DFT results

Calculations on AgCrSe2 in R3m (+0.5% biaxial strain in the (0001) plane) with CHGNet 0.3.0 (machine-learned potential) yield a softest optical mode frequency at q = 0 (negative if unstable) of -35.88 cm⁻¹.

With PET-MAD-S 1.6 (machine-learned potential), we obtain for Ga3 Nb1 in I4/mmm, tetragonal a softest optical mode frequency at q = 0 (negative if unstable) of 92.76 cm⁻¹.